Relaxed structures from a DFT study of interstitial F at the C core of the 90° Shockley partial in SiC (F-43m)

They can include metastable forms and reference structures, such as a clean host or a free molecule. Learned potentials proposed many of the starting structures, and made any amorphous part.

The defect in the dipole's cell (C288FSi288, charge -1), relaxed in r2SCAN:
577
Lattice="15.0888 -15.1411 0.0158 16.9147 15.1411 -0.0209 0 0 12.3218" pbc="T T T"
C 15.704 -12.926 0.018
Si 17.453 -12.284 0.016
C 12.048 -10.418 0.016
Si 13.832 -9.782 0.014
C 8.444 -7.871 0.018
C 13.825 -7.884 0.007
Si 15.612 -7.255 0.005
Si 22.715 -4.786 0.025
Si 6.6 -4.689 0.012
C 22.772 -2.899 0.04
C 6.523 -2.799 0.008
Si 2.871 -2.192 0.016
C 2.609 -0.306 0.038
C 14.289 -0.318 -0.003
C 29.293 -0.347 0.002
Si 27.443 0.232 0.019
Si 0.801 0.322 0.015
Si 6.046 0.362 0.018
C 27.229 2.154 0.025
Si 23.551 2.757 0.041
Si 29.02 2.817 0.009
C 12.87 4.75 -0.005
C 18.154 4.735 -0.005
C 23.553 4.691 0.014
Si 25.354 5.341 0.008
Si 14.63 5.37 -0.005
Si 19.952 5.358 -0.001
C 14.639 7.246 -0.003
C 19.967 7.258 -0.001
Si 16.4 7.885 -0.004
Si 21.755 7.895 0.005
C 11.113 9.629 -0.012
C 16.365 9.772 -0.005
C 21.73 9.796 -0.003
Si 12.833 10.323 -0.013
Si 18.126 10.411 -0.005
C 18.03 12.3 -0.009
Si 14.467 12.899 -0.011
Si 10.909 0.495 0.134
Si 24.572 -2.399 0.317
Si 8.81 0.503 1.164
C 9.409 -2.73 1.448
C 20.028 -10.37 1.529
Si 16.506 -9.77 1.548
C 11.132 -7.882 1.549
C 16.496 -7.884 1.544
C 21.775 -7.893 1.531
Si 12.933 -7.253 1.549
Si 23.546 -7.316 1.542
Si 18.269 -7.246 1.541
C 23.556 -5.483 1.544
C 12.97 -5.352 1.546
C 18.302 -5.367 1.539
C 7.55 -5.289 1.548
Si 9.368 -4.657 1.508
Si 14.778 -4.73 1.543
Si 20.081 -4.743 1.541
C 20.154 -2.862 1.535
C 14.881 -2.838 1.543
Si 11.339 -2.153 1.524
Si 16.702 -2.205 1.533
C 26.65 -0.609 1.54
C 22.161 -0.364 1.524
C 16.928 -0.319 1.517
Si 18.755 0.31 1.488
Si 30.155 0.302 1.534
C 3.257 2.23 1.537
C 13.646 2.212 1.534
C 18.962 2.201 1.518
C 8.445 2.314 1.464
Si 15.424 2.846 1.533
Si 20.804 2.805 1.523
Si 4.979 2.904 1.517
Si 10.199 2.939 1.52
C 15.496 4.732 1.535
C 20.849 4.715 1.534
C 26.244 4.675 1.547
C 10.22 4.783 1.532
Si 6.695 5.397 1.504
Si 11.993 5.362 1.536
Si 17.275 5.368 1.534
C 11.996 7.215 1.544
C 17.291 7.259 1.537
C 22.668 7.262 1.545
Si 13.749 7.859 1.54
Si 19.07 7.894 1.537
C 13.719 9.733 1.543
C 19.04 9.79 1.537
Si 15.462 10.389 1.537
Si 20.819 10.436 1.536
C 15.375 12.275 1.531
Si 17.108 12.929 1.53
C 16.878 14.821 1.527
C 13.044 -12.941 1.558
Si 14.806 -12.298 1.558
C 14.737 -10.407 1.552
Si 11.129 -9.802 1.558
Si 7.545 -7.222 1.559
Si 25.35 -5.007 1.588
C 3.823 -2.808 1.559
Si 27.03 -2.461 1.583
Si 21.935 -2.252 1.557
Si 5.608 -2.141 1.57
C 5.332 -0.255 1.615
C 11.752 -0.303 1.585
Si 3.475 0.345 1.568
Si 13.496 0.323 1.552
C 24.377 2.133 1.649
Si 26.253 2.726 1.574
Si 22.657 5.335 1.558
C 25.404 -3.27 1.669
C 25.125 -0.902 1.662
Si 23.865 0.276 2.111
C 9.088 -0.277 2.892
C 22.762 -2.956 3.046
Si 8.6 -2.102 3.021
Si 27.474 0.23 3.041
Si 21.298 0.274 3.037
Si 7.575 2.945 3.013
C 7.579 4.796 3.038
C 15.712 -12.925 3.096
Si 17.462 -12.284 3.096
C 12.053 -10.42 3.094
C 17.397 -10.399 3.088
Si 13.835 -9.782 3.091
Si 19.154 -9.754 3.079
C 8.443 -7.871 3.097
C 13.827 -7.886 3.087
C 19.142 -7.88 3.078
Si 15.613 -7.255 3.084
Si 20.911 -7.257 3.072
Si 10.239 -7.225 3.085
C 15.651 -5.367 3.081
C 20.935 -5.395 3.073
C 10.259 -5.297 3.071
Si 22.717 -4.798 3.065
Si 12.084 -4.703 3.085
Si 17.44 -4.734 3.078
Si 6.651 -4.631 3.094
C 27.897 -2.954 3.143
C 12.165 -2.806 3.093
C 17.535 -2.849 3.075
C 6.645 -2.664 3.093
Si 2.865 -2.194 3.093
Si 14.025 -2.194 3.085
Si 19.329 -2.222 3.071
Si 24.502 -2.207 3.076
C 2.62 -0.304 3.093
C 14.289 -0.312 3.104
C 19.51 -0.333 3.052
C 29.326 -0.346 3.067
Si 0.816 0.323 3.081
Si 10.861 0.343 3.088
Si 16.096 0.321 3.076
C 11.013 2.23 3.056
C 16.283 2.209 3.069
C 21.653 2.172 3.093
C 27.25 2.151 3.078
C 5.819 2.351 3.069
Si 12.79 2.845 3.071
Si 18.086 2.841 3.063
Si 29.029 2.817 3.073
C 12.849 4.721 3.078
C 18.159 4.737 3.07
C 23.544 4.706 3.126
Si 25.353 5.34 3.09
Si 9.344 5.388 3.069
Si 14.62 5.355 3.076
Si 19.957 5.363 3.074
C 9.344 7.234 3.076
C 14.632 7.235 3.081
C 19.976 7.271 3.075
Si 11.123 7.802 3.107
Si 16.396 7.88 3.078
Si 21.77 7.914 3.081
C 11.123 9.626 3.139
C 16.362 9.767 3.078
C 21.761 9.837 3.075
Si 12.841 10.32 3.107
Si 18.123 10.408 3.075
C 18.027 12.298 3.072
Si 14.487 12.901 3.081
Si 6.009 0.502 3.217
Si 23.533 2.782 3.18
C 23.662 -0.402 3.931
Si 8.102 0.51 4.25
C 22.187 -0.457 4.479
C 8.436 2.318 4.548
C 13.042 -12.937 4.638
Si 14.808 -12.298 4.637
C 14.737 -10.407 4.633
C 20.032 -10.36 4.628
Si 11.153 -9.773 4.633
Si 16.507 -9.771 4.628
C 11.145 -7.865 4.625
C 16.495 -7.885 4.624
C 21.786 -7.875 4.613
Si 23.557 -7.273 4.622
Si 7.543 -7.222 4.636
Si 12.939 -7.246 4.625
Si 18.267 -7.25 4.618
C 12.975 -5.351 4.62
C 18.299 -5.373 4.616
C 23.559 -5.417 4.623
C 7.549 -5.292 4.633
Si 20.079 -4.757 4.609
Si 25.311 -4.799 4.638
Si 9.365 -4.659 4.623
Si 14.78 -4.73 4.62
C 20.158 -2.89 4.605
C 3.806 -2.826 4.628
C 14.884 -2.843 4.619
C 9.402 -2.732 4.619
Si 21.944 -2.304 4.578
Si 26.973 -2.276 4.637
Si 11.296 -2.155 4.649
Si 16.697 -2.206 4.614
Si 5.573 -2.14 4.631
C 26.728 -0.38 4.588
C 16.916 -0.32 4.613
Si 13.432 0.334 4.642
Si 18.712 0.317 4.595
Si 30.174 0.309 4.605
C 3.252 2.232 4.626
C 13.635 2.214 4.615
C 18.939 2.209 4.608
Si 15.422 2.842 4.61
Si 20.767 2.832 4.611
Si 26.346 2.82 4.644
Si 4.977 2.913 4.621
Si 10.193 2.895 4.595
C 15.494 4.729 4.615
C 20.835 4.735 4.62
C 26.288 4.728 4.623
C 10.218 4.757 4.605
Si 6.702 5.406 4.588
Si 11.99 5.351 4.626
Si 17.275 5.364 4.613
Si 22.642 5.359 4.641
C 12.001 7.205 4.643
C 17.291 7.255 4.617
C 22.661 7.276 4.627
Si 13.755 7.851 4.63
Si 19.069 7.891 4.616
C 13.733 9.719 4.64
C 19.037 9.785 4.615
Si 15.469 10.389 4.625
Si 20.813 10.429 4.614
C 15.388 12.278 4.624
Si 17.118 12.931 4.617
C 16.903 14.825 4.607
C 25.291 -2.937 4.668
C 5.159 -0.279 4.685
C 11.571 -0.272 4.691
Si 3.414 0.338 4.653
C 24.574 2.193 4.745
Si 24.963 0.288 4.997
C 7.821 -0.282 5.961
Si 21.417 0.278 6.038
Si 19.342 -2.219 6.136
Si 8.319 -2.134 6.093
C 19.572 -0.332 6.103
Si 16.08 0.319 6.146
Si 27.558 0.265 6.111
C 21.669 2.181 6.13
C 5.872 2.259 6.146
Si 18.075 2.844 6.147
Si 7.587 2.937 6.099
C 7.58 4.792 6.123
Si 9.347 5.389 6.14
C 9.345 7.243 6.146
C 15.709 -12.924 6.181
Si 17.457 -12.281 6.178
C 12.056 -10.41 6.176
C 17.397 -10.395 6.17
Si 13.838 -9.776 6.174
Si 19.151 -9.738 6.161
C 8.443 -7.87 6.177
C 13.827 -7.881 6.168
C 19.143 -7.866 6.159
Si 15.613 -7.253 6.165
Si 10.243 -7.235 6.165
Si 20.915 -7.247 6.153
C 15.65 -5.364 6.162
C 20.939 -5.376 6.156
C 10.273 -5.323 6.151
Si 22.716 -4.774 6.161
Si 6.6 -4.686 6.173
Si 12.093 -4.715 6.161
Si 17.441 -4.733 6.156
C 22.769 -2.891 6.16
C 27.856 -2.916 6.179
C 6.523 -2.797 6.169
C 12.195 -2.825 6.159
C 17.541 -2.846 6.152
Si 2.875 -2.191 6.181
Si 14.034 -2.201 6.159
C 2.616 -0.305 6.205
C 14.284 -0.32 6.159
C 29.36 -0.338 6.151
Si 0.812 0.324 6.184
Si 6.046 0.365 6.18
C 16.274 2.208 6.152
C 27.27 2.165 6.178
C 11.071 2.34 6.15
Si 23.531 2.783 6.204
Si 29.043 2.832 6.166
Si 12.826 2.888 6.158
C 18.152 4.736 6.155
C 23.54 4.709 6.18
C 12.873 4.75 6.164
Si 25.349 5.341 6.161
Si 14.634 5.369 6.161
Si 19.947 5.365 6.158
C 14.644 7.244 6.168
C 19.966 7.263 6.159
Si 11.108 7.857 6.165
Si 16.404 7.885 6.161
Si 21.753 7.903 6.163
C 11.084 9.724 6.183
C 16.37 9.771 6.164
C 21.729 9.802 6.157
Si 12.831 10.354 6.164
Si 18.13 10.411 6.159
C 18.035 12.3 6.159
Si 14.475 12.907 6.157
Si 24.539 -2.309 6.274
Si 10.911 0.496 6.296
C 25.067 -0.487 6.773
Si 8.811 0.506 7.325
C 26.583 -0.485 7.516
C 9.41 -2.729 7.609
C 22.112 -0.369 7.597
C 8.447 2.319 7.624
C 13.052 -12.933 7.722
Si 14.813 -12.294 7.72
C 14.74 -10.404 7.713
C 20.032 -10.365 7.69
Si 11.13 -9.8 7.715
Si 16.508 -9.769 7.709
C 11.132 -7.881 7.709
C 16.496 -7.883 7.704
C 21.78 -7.881 7.692
Si 12.933 -7.252 7.708
Si 23.552 -7.29 7.699
Si 7.544 -7.218 7.718
Si 18.268 -7.248 7.7
C 12.97 -5.352 7.707
C 18.299 -5.368 7.697
C 23.548 -5.445 7.704
C 7.55 -5.287 7.708
Si 20.077 -4.75 7.695
Si 9.369 -4.656 7.669
Si 14.778 -4.73 7.703
C 20.153 -2.867 7.686
C 3.825 -2.807 7.723
C 14.881 -2.839 7.704
Si 21.927 -2.266 7.685
Si 26.964 -2.328 7.719
Si 11.339 -2.153 7.686
Si 16.701 -2.206 7.694
Si 5.609 -2.139 7.733
C 11.752 -0.303 7.747
C 16.914 -0.319 7.685
Si 3.477 0.347 7.734
Si 13.497 0.321 7.716
Si 18.729 0.313 7.655
Si 30.162 0.313 7.697
C 3.259 2.232 7.7
C 13.649 2.208 7.696
C 18.95 2.204 7.682
Si 26.259 2.733 7.707
Si 15.426 2.843 7.696
Si 20.784 2.822 7.682
Si 4.981 2.907 7.679
Si 10.2 2.946 7.681
C 15.5 4.728 7.698
C 20.84 4.728 7.697
C 26.24 4.676 7.7
C 10.221 4.794 7.692
Si 6.699 5.405 7.664
Si 11.992 5.378 7.697
Si 17.277 5.367 7.697
Si 22.644 5.359 7.712
C 11.991 7.244 7.706
C 17.296 7.258 7.7
C 22.663 7.276 7.703
Si 13.751 7.87 7.703
Si 19.073 7.895 7.7
C 13.716 9.748 7.71
C 19.044 9.791 7.7
Si 15.463 10.394 7.702
Si 20.821 10.438 7.699
C 15.371 12.281 7.7
Si 17.107 12.931 7.697
C 16.879 14.823 7.697
Si 25.297 -4.834 7.763
C 25.266 -2.994 7.843
C 5.333 -0.253 7.778
C 24.36 2.126 7.781
Si 23.855 0.243 7.933
C 9.087 -0.276 9.052
Si 21.319 0.273 9.145
C 17.395 -10.401 9.249
Si 19.151 -9.758 9.241
C 13.827 -7.885 9.247
C 19.135 -7.887 9.24
Si 15.613 -7.255 9.244
Si 20.901 -7.271 9.235
Si 10.239 -7.224 9.245
C 15.652 -5.366 9.242
C 20.91 -5.415 9.237
C 10.259 -5.297 9.232
Si 22.678 -4.844 9.239
Si 12.085 -4.703 9.246
Si 17.441 -4.734 9.239
C 22.682 -3.021 9.229
C 17.543 -2.848 9.235
Si 14.027 -2.194 9.248
Si 19.337 -2.221 9.23
Si 8.6 -2.101 9.182
C 19.528 -0.33 9.204
C 29.259 -0.336 9.204
Si 0.808 0.324 9.25
Si 10.861 0.344 9.248
Si 16.097 0.32 9.245
Si 27.391 0.267 9.162
C 11.014 2.232 9.215
C 16.283 2.208 9.235
C 21.65 2.172 9.237
C 27.241 2.172 9.229
C 5.821 2.353 9.23
Si 12.791 2.845 9.228
Si 18.085 2.842 9.229
Si 29.03 2.822 9.23
Si 7.577 2.949 9.173
C 12.852 4.72 9.23
C 18.16 4.737 9.235
C 7.581 4.802 9.199
Si 25.35 5.346 9.243
Si 9.345 5.399 9.228
Si 14.622 5.355 9.234
Si 19.956 5.365 9.239
C 14.636 7.234 9.236
C 9.341 7.251 9.234
C 19.978 7.272 9.24
Si 16.399 7.88 9.238
Si 21.77 7.917 9.244
C 16.365 9.768 9.238
C 21.763 9.839 9.238
Si 18.125 10.409 9.237
C 18.027 12.299 9.234
Si 14.457 12.914 9.233
C 15.709 -12.925 9.262
Si 17.46 -12.285 9.26
C 12.05 -10.417 9.254
Si 13.835 -9.78 9.251
C 8.443 -7.869 9.256
Si 6.652 -4.63 9.256
C 27.838 -2.897 9.276
C 12.166 -2.806 9.255
C 6.646 -2.663 9.255
Si 2.865 -2.194 9.256
C 2.614 -0.303 9.258
C 14.29 -0.313 9.27
Si 23.515 2.817 9.286
C 23.535 4.724 9.263
Si 11.111 7.847 9.252
C 11.089 9.705 9.277
Si 12.825 10.358 9.254
Si 24.361 -2.341 9.393
Si 6.01 0.504 9.379
C 23.805 -0.512 9.696
Si 8.102 0.51 10.41
C 22.281 -0.507 10.503
C 8.436 2.317 10.708
C 13.024 -12.939 10.8
Si 14.798 -12.302 10.8
C 14.731 -10.41 10.794
C 20.029 -10.363 10.79
Si 11.154 -9.769 10.795
Si 16.502 -9.774 10.79
C 11.146 -7.863 10.786
C 16.491 -7.887 10.786
C 21.781 -7.881 10.776
Si 18.264 -7.253 10.78
Si 23.552 -7.284 10.792
Si 7.544 -7.223 10.798
Si 12.94 -7.245 10.787
C 18.295 -5.374 10.78
C 23.547 -5.429 10.798
C 7.55 -5.293 10.795
C 12.977 -5.35 10.782
Si 20.074 -4.763 10.779
Si 25.301 -4.823 10.843
Si 9.366 -4.659 10.784
Si 14.782 -4.73 10.782
C 20.154 -2.889 10.776
C 3.806 -2.827 10.789
C 14.89 -2.843 10.781
C 9.402 -2.732 10.78
Si 21.937 -2.331 10.766
Si 26.933 -2.273 10.81
Si 11.296 -2.155 10.809
Si 16.706 -2.205 10.777
Si 5.573 -2.141 10.792
C 26.641 -0.362 10.76
C 5.158 -0.28 10.845
C 16.937 -0.32 10.778
Si 3.413 0.338 10.814
Si 13.432 0.335 10.804
Si 18.745 0.315 10.76
Si 30.114 0.306 10.771
Si 24.906 0.402 10.752
C 3.251 2.231 10.788
C 13.635 2.214 10.775
C 18.949 2.207 10.771
C 24.559 2.248 10.783
Si 15.422 2.842 10.772
Si 20.778 2.821 10.77
Si 26.346 2.847 10.788
Si 4.976 2.911 10.782
Si 10.193 2.895 10.753
C 15.494 4.729 10.775
C 20.84 4.727 10.781
C 26.288 4.741 10.784
C 10.217 4.756 10.76
Si 11.99 5.349 10.769
Si 6.7 5.401 10.751
Si 17.275 5.364 10.775
Si 22.646 5.354 10.801
C 12.001 7.201 10.77
C 17.291 7.255 10.778
C 22.664 7.272 10.788
Si 13.753 7.852 10.774
Si 19.07 7.89 10.779
C 13.727 9.724 10.774
C 19.038 9.783 10.776
Si 15.464 10.392 10.775
Si 20.814 10.427 10.777
C 15.373 12.284 10.769
Si 17.106 12.932 10.771
C 16.866 14.825 10.765
C 25.254 -2.943 10.916
C 11.571 -0.272 10.851
C 7.821 -0.284 12.121
F 24.16 0.139 12.138
Si 21.539 0.258 12.212
C 17.394 -10.397 12.33
Si 19.148 -9.741 12.322
C 19.14 -7.869 12.321
Si 20.912 -7.253 12.318
Si 10.244 -7.235 12.327
C 15.651 -5.364 12.324
C 20.936 -5.381 12.323
C 10.274 -5.323 12.312
Si 12.094 -4.714 12.322
Si 17.442 -4.732 12.321
C 27.868 -2.948 12.309
C 12.196 -2.824 12.319
C 17.546 -2.845 12.316
Si 14.036 -2.2 12.32
Si 19.351 -2.218 12.309
Si 8.318 -2.136 12.254
C 19.64 -0.336 12.258
Si 16.089 0.32 12.306
C 16.277 2.209 12.313
C 21.7 2.161 12.281
C 5.87 2.255 12.306
C 11.069 2.338 12.309
Si 18.081 2.842 12.309
Si 7.585 2.931 12.261
Si 12.824 2.888 12.314
C 7.577 4.783 12.284
Si 9.344 5.374 12.3
C 9.343 7.221 12.306
Si 11.12 7.799 12.307
